DFT results

## Ca4PtO6 [R-3c], at 300 K
DFT (r2SCAN) results
κph ∥ a: 3.2 W/(m·K)
LTC along the b-axis: 3.2 W/(m·K)
c-axis phonon thermal conductivity kph: 5.3 W/(m·K)

## Ca2NiMnO6 [P312], evaluated at temperature T = 600 K
r2SCAN+U results
κph ∥ a: 3.3 W/(m·K)
LTC along the b-axis: 3.3 W/(m·K)
c-axis phonon thermal conductivity kph: 17 W/(m·K)

## MgZnS2 [Cm], at 600 K
DFT (r2SCAN) results
lattice thermal conductivity κL: 6.2 W/(m·K)
lattice thermal conductivity κl in the absence of isotopic disorder: 6.2 W/(m·K)
κph with boundary scattering for 100 nm grains: 3.8 W/(m·K)
thermal diffusivity α (lattice only): 3.2 mm²/s
volumetric heat capacity at constant volume: 1.90 MJ/(m³ K)
anharmonic phonon linewidth as a percentage of phonon frequency (weighted by heat capacity): 2.7

## ordered Mg0.75Hg0.25O [Cmmm], evaluated at temperature T = 300 K
DFT (r2SCAN) results
κph ∥ a: 3.0 W/(m·K)
LTC along the b-axis: 2.8 W/(m·K)
c-axis phonon thermal conductivity kph: 4.8 W/(m·K)

## Mg2Ga2Se2S3 [P-3m1], evaluated at temperature T = 600 K
r2SCAN+rVV10 results
κph ∥ a: 5.1 W/(m·K)
LTC along the b-axis: 5.1 W/(m·K)

## tetragonal Tm2Ge2O7, evaluated at temperature T = 300 K
DFT (r2SCAN) results
lattice thermal conductivity κL: 4.6 W/(m·K)
lattice thermal conductivity κl in the absence of isotopic disorder: 4.7 W/(m·K)
κph with boundary scattering for 100 nm grains: 3.0 W/(m·K)
thermal diffusivity α (lattice only): 1.9 mm²/s
volumetric heat capacity at constant volume: 2.46 MJ/(m³ K)
anharmonic phonon linewidth as a percentage of phonon frequency (weighted by heat capacity): 1.9

## NaLi2LaP2 [P-3m1], evaluated at temperature T = 600 K
DFT (r2SCAN) results
κph ∥ a: 1.7 W/(m·K)
LTC along the b-axis: 1.7 W/(m·K)
c-axis phonon thermal conductivity kph: 0.94 W/(m·K)

## La2Zr2O5Se2 [I4/mmm], at 300 K
DFT (r2SCAN) results
lattice thermal conductivity κL: 6.8 W/(m·K)
lattice thermal conductivity κl in the absence of isotopic disorder: 6.9 W/(m·K)
κph with boundary scattering for 100 nm grains: 4.5 W/(m·K)
thermal diffusivity α (lattice only): 3.6 mm²/s
volumetric heat capacity at constant volume: 1.88 MJ/(m³ K)
anharmonic phonon linewidth as a percentage of phonon frequency (weighted by heat capacity): 2.1

## Zn2SiO4 [I-42d], at 600 K
DFT (r2SCAN) results
κph ∥ a: 4.9 W/(m·K)
LTC along the b-axis: 4.9 W/(m·K)
c-axis phonon thermal conductivity kph: 5.1 W/(m·K)

## Y3Mg2TiS8 [R-3m], evaluated at temperature T = 600 K
DFT (r2SCAN) results
κph ∥ a: 3.4 W/(m·K)
LTC along the b-axis: 3.4 W/(m·K)
c-axis phonon thermal conductivity kph: 3.3 W/(m·K)

## orthorhombic Sr2ScGaO5, evaluated at temperature T = 300 K
DFT (r2SCAN) results
κph ∥ a: 3.1 W/(m·K)
LTC along the b-axis: 3.1 W/(m·K)
c-axis phonon thermal conductivity kph: 3.1 W/(m·K)

## double perovskite La2CoFeO6 [R-3], evaluated at temperature T = 300 K
r2SCAN+U results
lattice thermal conductivity κL: 3.2 W/(m·K)
lattice thermal conductivity κl in the absence of isotopic disorder: 3.2 W/(m·K)
κph with boundary scattering for 100 nm grains: 2.8 W/(m·K)
thermal diffusivity α (lattice only): 1.1 mm²/s
volumetric heat capacity at constant volume: 2.86 MJ/(m³ K)
anharmonic phonon linewidth as a percentage of phonon frequency (weighted by heat capacity): 2.9

## LiSrFeF6 [P2_1/c], evaluated at temperature T = 300 K
r2SCAN+U results
κph ∥ a: 1.7 W/(m·K)
LTC along the b-axis: 1.4 W/(m·K)
c-axis phonon thermal conductivity kph: 1.3 W/(m·K)

## YbAlO3 perovskite, evaluated at temperature T = 600 K
DFT (r2SCAN) results
lattice thermal conductivity κL: 5.0 W/(m·K)
lattice thermal conductivity κl in the absence of isotopic disorder: 5.0 W/(m·K)
κph with boundary scattering for 100 nm grains: 3.8 W/(m·K)
thermal diffusivity α (lattice only): 1.3 mm²/s
volumetric heat capacity at constant volume: 3.81 MJ/(m³ K)
anharmonic phonon linewidth as a percentage of phonon frequency (weighted by heat capacity): 3.4

## Ba2YAlO5 [P21/c], at 600 K
DFT (r2SCAN) results
lattice thermal conductivity κL: 1.3 W/(m·K)
lattice thermal conductivity κl in the absence of isotopic disorder: 1.3 W/(m·K)
κph with boundary scattering for 100 nm grains: 1.2 W/(m·K)
thermal diffusivity α (lattice only): 0.52 mm²/s
volumetric heat capacity at constant volume: 2.42 MJ/(m³ K)
anharmonic phonon linewidth as a percentage of phonon frequency (weighted by heat capacity): 7.7

## MgMnO3 [Pnma], evaluated at temperature T = 600 K
r2SCAN+U results
lattice thermal conductivity κL: 3.9 W/(m·K)
lattice thermal conductivity κl in the absence of isotopic disorder: 3.9 W/(m·K)
κph with boundary scattering for 100 nm grains: 3.4 W/(m·K)
thermal diffusivity α (lattice only): 0.94 mm²/s
volumetric heat capacity at constant volume: 4.16 MJ/(m³ K)
anharmonic phonon linewidth as a percentage of phonon frequency (weighted by heat capacity): 5.1